Crystal & Symmetry & Case & Functional & Remark & Result \\
\hline
AgCu5 (010) & Amm2 & slab thickness = 6.6 Å & HSE & - & work function 4.17 eV \\
InAl5As6 & C2 & neutral As vacancy (VAs) (next to 3 Al and 1 In), 48-atom cell, μi = μi(pure element) & GGA-PBEsol & - & formation energy 3.37 eV \\
BaScCuTe3 & P21/m & Br-for-Te substitution (BrTe) (next to 3 Sc), 1 in every 18 substituted & r²SCAN & - & lattice constant a 9.071 Å; lattice constant b 4.320 Å; lattice constant c 9.777 Å; mean distance from the doped site to its 3 nearest neighbours 3.049 Å; change in volume per atom -0.787 % \\
Ti5Pt4Pd (110) & P4/mmm & slab thickness = 7.9 Å & GGA-PBEsol & - & work function 4.22 eV \\
MgZrSb (001) & I4/mmm & slab thickness = 7.4 Å & GGA-PBEsol & - & surface energy 0.61 J/m2 \\
ZrTaAg & P4/nmm & - & EAM (force field) & without LO-TO splitting & highest zone-center phonon frequency 175 cm-1 \\
RuCo5Ni & R3m & (11-20) surface, 5.0 Å film & GGA-PBEsol & - & net magnetic moment 1.30 μB/atom \\
ScGaAl & - & (001) slab, roughly 8 angstroms thick, using the ordered phase's crystallographic axes, outermost gallium atoms replaced by indium & PBEsol+SOC & - & density of states within about 0.2 eV of the Fermi level 0.636 states/eV per atom \\
Cu2Sb-type manganese aluminum germanide & P4/nmm & Co-for-Al substitution (CoAl), 1 in every 8 substituted & DFT-LDA & - & density of states within about 0.4 eV of the Fermi level 0.492 states/eV per atom; spin polarisation near the Fermi level -2.95 %; net spin moment of the cell 19.15 μB; largest spin moment on one atom 2.408 μB \\
Co2PtNi (100) & I4/mmm & slab thickness = 7.2 Å & WC & - & work function 4.73 eV \\
Sr2Au4AgZn3 & P-4m2 & - & GGA-PBEsol & - & density of states within about 0.4 eV of the Fermi level 0.383 states/eV per atom \\
CsNa2Bi & Pmmn & - & PET-OMAD-S+D3(BJ) (machine-learned potential) & doubtful: it relaxed to a cell whose proportions differ from the given one's by over 8% & formation energy -0.41 eV/atom \\
Ga4NP2As & P3m1 & neutral Ga-on-As antisite, 32-atom cell & HSE & - & density of states within about 0.4 eV of the Fermi level 0.059 states/eV per atom \\
Co5Cu3 & Fmm2 & neutral Co-on-Cu antisite defect (CoCu) (site 2 of 2), 32-atom simulation cell, Co-rich chemical potentials & PET-OMat-S (machine-learned potential) & - & formation energy 0.06 eV \\
Cs2AuH5 (100) & I4mm & slab thickness = 15.5 Å & HSE & - & calculated band gap 2.30 eV \\
ordered MoSSe0.5Te0.5 & C2/m & two-dimensional crystal, layer number N = 1 & r²SCAN+rVV10 & doubtful & electron affinity 3.73 eV \\